DFT results

| Compound | observed | Method | Result |
|---|---|---|---|
| orthorhombic PdSe$_2$(001)/cubic InP(100) | - | r2SCAN+rVV10 with HSE06 band edges | valence-band edge of PdSe$_2$ above that of InP 0.179 eV |
| orthorhombic InS(010)/hexagonal MoSe$_2$(0001) | - | r2SCAN+rVV10 with HSE06 band edges | valence-band edge of InS above that of MoSe$_2$ -1.32 eV; conduction-band edge of InS above that of MoSe$_2$ -0.830 eV |
| cubic AlAs(100)/zinc-blende ZnTe(110) | - | r2SCAN+rVV10 with HSE06 band edges | valence-band edge of AlAs above that of ZnTe -0.310 eV; conduction-band edge of AlAs above that of ZnTe -0.364 eV |
| cubic GaSb(110)/orthorhombic GeS(001), fit 2 | - | r2SCAN+rVV10 with HSE06 band edges | valence-band edge of GaSb above that of GeS 0.370 eV; conduction-band edge of GaSb above that of GeS -0.704 eV |
| cubic GaP(110)/cubic Ge(110) | the interface of Ge with GaP: valence band offset 0.8 eV (in size, (110) face, amorphous Ge on GaP(110), photoemission), conduction band offset 0.77 eV (in size, (110) face, amorphous Ge on GaP(110), photoemission) | r2SCAN+rVV10 with HSE06 band edges | valence-band edge of GaP above that of Ge -1.11 eV; conduction-band edge of GaP above that of Ge 0.428 eV |
| cubic KBr(100)/cubic Hg$_3$S$_2$Cl$_2$(100) | - | r2SCAN+rVV10 with HSE06 band edges | valence-band edge of KBr above that of Hg$_3$S$_2$Cl$_2$ -0.859 eV; conduction-band edge of KBr above that of Hg$_3$S$_2$Cl$_2$ 1.58 eV |
| monoclinic PbTi$_3$O$_7$(001)/spinel Ag$_2$MoO$_4$(111) | - | r2SCAN+rVV10 with HSE06 band edges | valence-band edge of PbTi$_3$O$_7$ above that of Ag$_2$MoO$_4$ -0.147 eV; conduction-band edge of PbTi$_3$O$_7$ above that of Ag$_2$MoO$_4$ -0.357 eV |
| cubic CdSe(100)/orthorhombic BaTiO$_3$(100) | - | r2SCAN+rVV10 with HSE06 band edges | valence-band edge of CdSe above that of BaTiO$_3$ 2.34 eV; conduction-band edge of CdSe above that of BaTiO$_3$ 0.215 eV |